Computed values

crystal  space group  case  functional  ionisation energy [eV]
monoclinic Cu2HgGeSSe3 (010) surface  No. 8  d_slab = 16.1 Å  LDA  5.34
monoclinic BaAgInP2 (100) surface  No. 12  d_slab = 12.9 Å  MS-B86bl  3.37
ZnSiSb2  I-42d  (110) surface, 10.7 Å film  HSE06  5.03
GeO  Pmn21  sheet, 2 layers  HSE06  5.69
monoclinic ordered Ga0.4Al0.6P (100) surface  No. 5  d_slab = 17.3 Å  HSE06  5.58
rhombohedral MgNiO3 (0001) surface  No. 148  d_slab = 13.5 Å  rVV10  6.69
cubic hafnium(IV) sulfide (001) surface  No. 227  d_slab = 5.1 Å  HLE17  7.36
rhombohedral CsICl6 (11-20) surface  No. 166  d_slab = 5.0 Å  mBEEF  7.78